An ultrathin sheet of PtS8SnZr2 (C2/m) (1 ML) was studied in SCAN, where its electron affinity χ equals 5.42 eV. The (001) surface of ZrGeO4 (I41/a) (7.9 Å film) was studied in PBE, where its electron affinity χ equals 3.90 eV. The (11-20) facet of Pb2SeTe (R-3m) (8.9 Å thick film) was studied in HSE06@PBE, where its electron affinity χ equals 3.60 eV. A thin film exposing the (0001) face of Al2O3 (roughly 9 Å in thickness, outermost Al sites occupied by Ga) was studied in PBE, where its electron affinity χ equals 2.33 eV. Within PBE+D3(BJ), an ultrathin sheet of In2SSe (P-3m1) (3 layers thick) (remark: doubtful) is found to have an electron affinity χ of 4.83 eV. Within optB88-vdW, an ultrathin sheet of HfSSe (P2/m) (1 ML) is found to have an electron affinity χ of 5.35 eV. The (100) facet of GaIn4P5 (Imm2) (4.1 Å thick film) was studied in optB88-vdW, where its electron affinity χ equals 3.62 eV. The (100) facet of Al2As3Ga (I-4m2) (10.1 Å thick film) was studied in r²SCAN+D3(BJ), where its electron affinity χ equals 4.43 eV. Within HSE06+D3(BJ), an ultrathin sheet of 6H-CdI2 (P-3m1) (2 layers thick) is found to have an electron affinity χ of 3.63 eV. Within vdW-DF-cx, an ultrathin sheet of 2H-Te2W (P6_3/mmc) (1 ML) is found to have an electron affinity χ of 3.74 eV. The (11-20) facet of LaO2Rb (R-3m) (5.6 Å thick film) was studied in PBE+D3, where its electron affinity χ equals 1.35 eV. The (11-20) facet of GeSi3 (R3m) (H-capped slab of thickness 5.8 Å) was studied in PBE, where its electron affinity χ equals 3.27 eV.